{"compound": "cubic nickel rhodite", "method": "r2SCAN+U", "heat of formation [eV atom⁻¹]": -1.00}
{"compound": "Li9Sr8MgGa8Al12Si2N31", "space_group": "#1", "method": "DFT (r2SCAN)", "G [GPa]": 81, "Young's modulus of elasticity [GPa]": 200}
{"compound": "Na5VWS8", "space_group": "#81", "system": "element: Na, temperature: 600, vacancies: 2", "method": "PET-MAD corrected by r2SCAN, by classical dynamics", "log₁₀ of the sodium self-diffusion coefficient (or its upper limit) from molecular dynamics with a DFT-corrected interatomic potential at 600 K with 2% of Na sites vacant [cm²/s]": -4.90, "base-10 logarithm of the partial ionic conductivity of sodium at 600 K with 2% of Na sites unoccupied (value or upper bound) [log₁₀ of S/cm]": 0.08, "Na diffusion activation energy E_a (2% of Na sites vacant, MD with a DFT-corrected MLIP) [eV]": 0.19}
{"compound": "Mg9Ni6Ga4O21", "space_group": "#2", "method": "r2SCAN+U", "remark": "the magnetic order is undecided", "total magnetic moment per atom [Bohr magnetons per atom]": 0.10}
{"compound": "NbV7S14", "space_group": "#147", "method": "DFT (r2SCAN)", "remark": "the magnetic order is undecided", "maximum local moment m_max [Bohr magnetons]": 1.38, "saturation magnetization [T]": 0.32, "magnitude of the spin polarisation P at the Fermi energy [%]": 78, "min(E_non-FM) − E_FM [meV per magnetic atom]": 0.0}
{"compound": "VSn3", "space_group": "#136", "method": "DFT (PBEsol)", "heat of formation [eV atom⁻¹]": -0.05}
{"compound": "GaGe2Si15Te2", "space_group": "#164", "method": "r2SCAN+D4", "theoretical density [g cm⁻³]": 3.39, "energy above the convex hull of competing phases [meV atom⁻¹]": 25, "DOS(E_F) [per eV per atom]": 0.06}
{"compound": "Ba3BiO5", "space_group": "#5", "system": "neutral Ba vacancy defect (Vac_Ba), Ba-rich conditions", "method": "r2SCAN+rVV10", "defect formation enthalpy ΔH_f [eV]": 5.84}
{"compound": "Rb2MgSiTe2Se2", "space_group": "#113", "method": "r2SCAN+rVV10", "heat of formation [eV atom⁻¹]": -1.04}
{"compound": "Sc3ZrC3", "space_group": "I4132", "method": "DFT (r2SCAN)", "G [GPa]": 94, "Young's modulus of elasticity [GPa]": 227}
{"compound": "NiAs-type barium monoxide", "method": "the study of doping limits (r2SCAN+rVV10, against HSE06's band edges)", "p-type doping limit relative to the valence band maximum [eV]": 0.01, "E_C − E_F at the n-type doping limit [eV]": -0.56}
{"compound": "Zr2TiGe2C2", "space_group": "P-3m1", "method": "DFT (PBEsol)", "G [GPa]": 97, "Young's modulus of elasticity [GPa]": 241}
{"compound": "Ga3AlN4", "space_group": "Pm", "method": "DFT (r2SCAN)", "theoretical density [g cm⁻³]": 5.45, "energy above the convex hull of competing phases [meV atom⁻¹]": 4, "E_coh [eV atom⁻¹]": 4.80}
{"compound": "ZnIn2(P2S6)2", "space_group": "#3", "method": "r2SCAN+rVV10", "G [GPa]": 18, "Young's modulus of elasticity [GPa]": 44}
{"compound": "Co14Al", "space_group": "#136", "method": "DFT (r2SCAN)", "theoretical density [g cm⁻³]": 8.56, "energy above the convex hull of competing phases [meV atom⁻¹]": 94, "E_coh [eV atom⁻¹]": 4.63, "DOS(E_F) [per eV per atom]": 0.92}
{"compound": "Sm3Ru4Ge13", "space_group": "#115", "method": "DFT (r2SCAN)", "heat of formation [eV atom⁻¹]": -0.40}
{"compound": "Y4Al4O11", "space_group": "#1", "method": "r2SCAN, averaged at 300 K, over all directions", "mean hole effective mass m_h* [m0]": 1.19}
{"compound": "(NH4)2C4O4 (ammonium squarate)", "space_group": "#12", "system": "substitutional B impurity at the C site (B_C)", "method": "the study of a defect (r2SCAN+rVV10, against HSE06's band edges)", "defect formation energy for a midgap Fermi level, minimized over the allowed atomic chemical potentials [eV]": 2.33}
{"compound": "Mn2HfO7", "space_group": "#205", "method": "DFT (r2SCAN)", "heat of formation [eV atom⁻¹]": -2.08}
{"compound": "Mn11Fe2Co25", "space_group": "#2", "method": "DFT (r2SCAN)", "total magnetic moment per atom [Bohr magnetons per atom]": 2.34}
{"compound": "Ti3VIr2O", "space_group": "#227", "method": "DFT (PBEsol)", "heat of formation [eV atom⁻¹]": -1.27}
{"compound": "zinc-blende indium(III) nitride", "method": "DFT (r2SCAN)", "theoretical density [g cm⁻³]": 6.85, "energy above the convex hull of competing phases [meV atom⁻¹]": 13, "E_coh [eV atom⁻¹]": 3.68, "measured": "density 6.97 g/cm³ (cubic, X-ray); InN (P63mc): cohesive energy 3.86 eV per atom (heats of formation)"}
{"compound": "TaNb2Re3", "space_group": "#65", "system": "(010) facet", "method": "DFT (r2SCAN)", "workfunction [eV]": 4.70}
{"compound": "Sr2Ir5Ga2", "space_group": "#166", "system": "(10-14) facet", "method": "DFT (r2SCAN)", "γ_surf [J/m^2]": 1.54}